| Compound | Theory | Remark | Formation energy when neutral (from α-Sn, H2 gas and bcc W) [eV] |
|---|---|---|---|
| tin substituting for tungsten next to one hydrogen adatom in free-standing monolayer 2H-WSe$_2$ | r²SCAN+rVV10 | the same atoms are lower as another defect; not checked against measurements | 4.47 |